Calculated properties

PBE+D3(BJ) gives ordered In$_{0.4}$Ga$_{0.4}$Al$_{0.2}$Sb in Imm2 (biaxially strained by -1.5% in the (001) plane) an avg. in-plane stress (+ = tension) of -1.119 GPa. DFT (PBE) predicts that Ge$_{2}$N$_{2}$O in Cmc2$_{1}$ (-3% biaxial strain in (010), no Poisson relaxation) has an avg. in-plane stress (+ = tension) of -6.912 GPa. DFT (PBE) predicts that Sn$_{2}$Ag$_{5}$Pd in Pmm2 (biaxially strained by +2% in the (100) plane) has an avg. in-plane stress (+ = tension) of 2.324 GPa. DFT (PBEsol) predicts that ordered Hf$_{0.5}$Ti$_{0.5}$O$_{2}$ in Pmn2$_{1}$ (-3.6% biaxial strain in (010), no Poisson relaxation) has an avg. in-plane stress (+ = tension) of -4.913 GPa. DFT (PBEsol) gives ordered BaZr$_{0.5}$Ti$_{0.5}$O$_{3}$ in P4/mmm (biaxially strained by -2.4% in the (001) plane) an avg. in-plane stress (+ = tension) of -9.902 GPa. DFT (PBEsol) predicts that ordered Si$_{0.5}$Ge$_{2.5}$N$_{4}$ in Pm (-3% biaxial strain in (010), no Poisson relaxation) has an avg. in-plane stress (+ = tension) of -15.28 GPa. DFT-LDA gives In5AlAs6 in P3m1 (-2.25% biaxial strain in the (0001) plane, other dimensions held) an avg. in-plane stress (+ = tension) of -3.681 GPa. DFT (PBEsol) predicts that ordered W$_{0.5}$Mo$_{0.5}$O$_{3}$ in P4/n (+2.4% biaxial strain in (001), no Poisson relaxation) has an avg. in-plane stress (+ = tension) of 2.767 GPa. DFT (r2SCAN) gives beta-tridymite SiO$_{2}$ (+1.6% biaxial strain in (10$\bar{1}$0), no Poisson relaxation) an avg. in-plane stress (+ = tension) of 5.401 GPa. DFT (PBEsol) predicts that Sn2Si3Ge5 in I-4m2 (+2.4% biaxial strain in the (001) plane, other dimensions held) has an avg. in-plane stress (+ = tension) of 3.323 GPa. PBE+D3(BJ) gives ordered InTe$_{0.5}$Se$_{0.5}$ in Cm (-3.6% biaxial strain in (001), no Poisson relaxation) an avg. in-plane stress (+ = tension) of -3.131 GPa. DFT-LDA predicts that Zn$_{3}$YPAs$_{2}$ in P$\bar{6}$m2 (biaxially strained by +2.25% in the (11$\bar{2}$0) plane) has an avg. in-plane stress (+ = tension) of 2.355 GPa. DFT (PBE) predicts that CuLaOSe in P4/nmm (biaxially strained by +1% in the (110) plane) (remark: doubtful) has an avg. in-plane stress (+ = tension) of 1.318 GPa. DFT (PBEsol) gives hcp Cu in P63/mmc (+1% biaxial strain in the (11-20) plane) (remark: doubtful) an avg. in-plane stress (+ = tension) of 2.523 GPa. DFT (PBEsol) gives AlZnScO$_{4}$ in R3m (-3.6% biaxial strain in (0001), no Poisson relaxation) an avg. in-plane stress (+ = tension) of -18.21 GPa. DFT (PBEsol) gives GeSi$_{2}$ in C2/m (biaxially strained by +3% in the (001) plane) an avg. in-plane stress (+ = tension) of 4.787 GPa. DFT (PBEsol) gives ordered Ge$_{0.8}$Si$_{0.2}$ in Imma (biaxially strained by +3% in the (001) plane) an avg. in-plane stress (+ = tension) of 3.588 GPa. DFT (PBEsol) gives TaTe$_{4}$ in P4/mcc (biaxially strained by -2.4% in the (001) plane) an avg. in-plane stress (+ = tension) of -2.738 GPa. DFT (PBEsol) predicts that ordered Ba$_{0.5}$Sr$_{0.5}$HfO$_{3}$ in P4/mmm (+1.5% biaxial strain in (001), no Poisson relaxation) has an avg. in-plane stress (+ = tension) of 6.079 GPa. DFT (PBE) predicts that PtCu3Sn4 in P2/m (-2% biaxial strain in the (010) plane) has an avg. in-plane stress (+ = tension) of -2.546 GPa. DFT (r2SCAN) gives SiGe in Pmm2 (+3% biaxial strain in the (001) plane) an avg. in-plane stress (+ = tension) of 4.391 GPa. DFT (PBE) gives InGaAl2O6 in R3 (+1.6% biaxial strain in the (0001) plane, other dimensions held) an avg. in-plane stress (+ = tension) of 7.628 GPa. DFT (PBEsol) predicts that Sn3GeO8 in C2/m (+3% biaxial strain in the (001) plane, other dimensions held) has an avg. in-plane stress (+ = tension) of 12.32 GPa. DFT (PBE) predicts that Cu$_{3}$Au$_{7}$ in C2 (biaxially strained by +3% in the (100) plane) has an avg. in-plane stress (+ = tension) of 2.787 GPa.